Computed values

We ran DFT (r2SCAN) on Ni7GeN in Pmma (remark: the magnetic order is undecided) and found that its total magnetic moment per atom is 0.29 μ_B/atom.

When ordered Ca2Ge0.5Si0.5 in Pmc21, #26 is calculated with r2SCAN+rVV10, the total magnetic moment per atom is 0.00 μ_B/atom.

When AlGeSe in P-3m1 is calculated with r2SCAN+rVV10, the total magnetic moment per atom is 0.00 μ_B/atom.

We ran r2SCAN+rVV10 on Hf3 N4 in C2/m, #12 and found that its total magnetic moment per atom is 0.00 μ_B/atom.

We ran DFT (r2SCAN) on C8 Er1 Mo15 in P1, #1 (remark: 4f moments left out) and found that its total magnetic moment per atom is 0.00 μ_B/atom.

When PdSnIrSbS2 in Pca21 is calculated with r2SCAN+rVV10, the total magnetic moment per atom is 0.00 μ_B/atom.

We ran DFT (r2SCAN) on YCu2 in P6/mmm and found that its total magnetic moment per atom is 0.00 μ_B/atom.

When In1 Li13 Nb14 O28 in P-3, #147 is calculated with DFT (r2SCAN), the total magnetic moment per atom is 0.00 μ_B/atom.

When Ac1 Mo2 N9 W4 in Cmcm, #63 is calculated with DFT (r2SCAN), the total magnetic moment per atom is 0.00 μ_B/atom.

We ran DFT (r2SCAN) on Ag1 O3 Te1 in R3, #146 and found that its total magnetic moment per atom is 0.00 μ_B/atom.

When Cu2 O2 Sr1 in I41/amd, #141 is calculated with B3LYP, the total magnetic moment per atom is 0.00 μ_B/atom.

When NiIrSi2 in Pmn21 is calculated with r2SCAN+rVV10, the total magnetic moment per atom is 0.00 μ_B/atom.

When Al6 Ge1 O48 Si16 Tc1 in P1, #1 is calculated with r2SCAN+rVV10 (remark: the magnetic order is undecided), the total magnetic moment per atom is 0.04 μ_B/atom.

We ran DFT (r2SCAN) on Zr8CN2 in C2/m and found that its total magnetic moment per atom is 0.00 μ_B/atom.

When TaSe5 in Cmcm is calculated with r2SCAN+rVV10, the total magnetic moment per atom is 0.00 μ_B/atom.

We ran r2SCAN+U on Ba2 Co1 O6 Sb1 in Amm2, #38 and found that its total magnetic moment per atom is 0.00 μ_B/atom.

When Bi1 Ge7 Hf15 O60 Zr7 in Cm, #8 is calculated with DFT (r2SCAN), the total magnetic moment per atom is 0.00 μ_B/atom.

When GeAs in C2/m is calculated with DFT (r2SCAN), the total magnetic moment per atom is 0.00 μ_B/atom.

When Au3 Hf4 Os4 Ti2 in I4/mmm, #139 is calculated with DFT (r2SCAN), the total magnetic moment per atom is 0.00 μ_B/atom.

We ran DFT (r2SCAN) on Mn4 Mo1 N5 in R3m, #160 and found that its total magnetic moment per atom is 0.00 μ_B/atom.

When ScPd5Si in P4/mmm is calculated with DFT (r2SCAN), the total magnetic moment per atom is 0.00 μ_B/atom.

When KLiCuPO4 in P21 is calculated with hybrid DFT (HSE06), the total magnetic moment per atom is 0.00 μ_B/atom.

When Cu1 In1 Mg1 Te4 Zn1 in I-4, #82 is calculated with r2SCAN+rVV10, the total magnetic moment per atom is 0.00 μ_B/atom.

When NbON in P4/mmm is calculated with r2SCAN+rVV10 (remark: the magnetic order is undecided), the total magnetic moment per atom is 0.05 μ_B/atom.

When La2 O4 S5 Th1 Zn4 in I-4m2, #119 is calculated with DFT (r2SCAN), the total magnetic moment per atom is 0.00 μ_B/atom.

When Al5 Co2 Fe2 Ni1 in R3m, #160 is calculated with DFT (r2SCAN) (remark: the magnetic order is undecided), the total magnetic moment per atom is 0.00 μ_B/atom.

When Cu1 Ni1 Sn1 Zn1 in F-43m, #216 is calculated with DFT (r2SCAN), the total magnetic moment per atom is 0.00 μ_B/atom.

When Pt3 Se4 Sn4 in P1, #1 is calculated with DFT (r2SCAN), the total magnetic moment per atom is 0.00 μ_B/atom.

We ran DFT (PBEsol) on ordered Co3Ir2ZnGa3.5Al0.5 in C2/m, #12 and found that its total magnetic moment per atom is 0.00 μ_B/atom.

When Lu2 N3 Ti2 in R-3m, #166 is calculated with DFT (r2SCAN), the total magnetic moment per atom is 0.00 μ_B/atom.

We ran r2SCAN+U on CaFeO3 in Pnma and found that its total magnetic moment per atom is 0.80 μ_B/atom.

When Co2TaSbO6 in R3 is calculated with r2SCAN+U+rVV10, the total magnetic moment per atom is 0.00 μ_B/atom.